Calculated properties

With r²SCAN+U, we obtain for tetragonal MnF₃ (I4₁/a) a largest atom-resolved magnetic moment of 3.30 Bohr magnetons, a J_s of 0.66 T and an E(lowest non-FM order) − E(FM) of 14 meV per magnetic atom. In experiments on MnF3 (monoclinic, C2/c), the ordered moment is 4 μB (for Mn, neutron diffraction).

With r²SCAN+U, we obtain for rhombohedral MnHf(BO₃)₂ (R3̄) a largest atom-resolved magnetic moment of 4.34 Bohr magnetons, a J_s of 0.00 T and an E(lowest non-FM order) − E(FM) of 0.0 meV per magnetic atom.

Calculations on MnSe (P-43m) with r²SCAN+rVV10 yield a largest atom-resolved magnetic moment of 4.23 Bohr magnetons, a J_s of 0.58 T and an E(lowest non-FM order) − E(FM) of -355 meV per magnetic atom.

Calculations on orthorhombic Gd₂S₃ (Pnma) with PBE yield a largest atom-resolved magnetic moment of 6.91 Bohr magnetons and an E(lowest non-FM order) − E(FM) of -5 meV per magnetic atom.